an isolated Ru adatom on Ta(110) with 25% Sn in the top layer was studied in transition-state theory on r²SCAN+rVV10 (remark: not checked against measurements; probably depends on the cell's size; the added element's arrangement is assumed), where its hopping rate per path in the easiest direction at 25 °C equals 2e-14 s⁻¹, its hopping rate per path in the easiest direction at 100 °C equals 3.4e-09 s⁻¹, its hopping rate per path in the easiest direction at 250 °C equals 0.0032 s⁻¹ and its hopping rate per path in the easiest direction at 400 °C equals 6.6 s⁻¹.